| Compound | Space group | System | Theory | Remark | Substitution energy E_sub [eV] |
|---|---|---|---|---|---|
| tantalum disulphide | R-3m, rhombohedral | aluminum replacing tantalum, substituted fraction x = 1/8 | GAM | doubtful: it includes the strain energy of another functional's geometry | 0.83 |
| cubic Laves phase TaCr₂ | - | cobalt replacing tantalum, substituted fraction x = 1/8 | DFT-LDA | doubtful: it includes the strain energy of another functional's geometry | 1.58 |
| TaNb₂MoCo₈ | P-4m2, tetragonal | vanadium replacing niobium, substituted fraction x = 1/4 | r2SCAN meta-GGA | doubtful: the cells may be in different spin or electronic states, so their differences needn't come from the stated change | -2.34 |
| In₃Ga₂AlN₆ | P2, monoclinic | oxygen replacing nitrogen (next to 2 Ga and 2 In), substituted fraction x = 1/12 | BEEF-vdW | doubtful: it includes the strain energy of another functional's geometry | -2.03 |
| lutetium orthoaluminate | Imma, orthorhombic | silicon replacing aluminum, substituted fraction x = 1/8 | r2SCAN+rVV10 | - | 4.22 |
| Sr₂Bi₂O₅ | P2₁/c, monoclinic | zinc replacing bismuth, substituted fraction x = 1/8 | r2SCAN meta-GGA | - | 1.38 |
| Sc₃GeTe₂ | C2/c, monoclinic | antimony replacing germanium, substituted fraction x = 1/6 | MACE-MPA-0 (machine-learned potential) | - | -0.10 |
| Nb₆Zn₇ | R-3m, rhombohedral | tungsten replacing niobium (15-fold site), substituted fraction x = 1/24 | SOGGA | doubtful: it includes the strain energy of another functional's geometry | 0.60 |
| Rh₅PtAl₆ | C2/m, monoclinic | lead replacing aluminum (next to 6 Al, 2 Pt and 6 Rh), substituted fraction x = 1/18 | PET-OMAD-S (machine-learned potential) | - | 3.60 |
| ZrSi2O6 | C2/c | S substituting for O (site 3 of 3), 1 in 24 | MACE-MPA-0+D3(BJ) (machine-learned potential) | - | 3.82 |
| FrLiHgSe₂ | I-4m2, tetragonal | sulfur replacing selenium, substituted fraction x = 1/10 | GGA-PBEsol | - | -0.03 |
| YRh₂NiSi₂ | Imma, orthorhombic | platinum replacing nickel, substituted fraction x = 1/6 | GGA-PBEsol | - | -0.32 |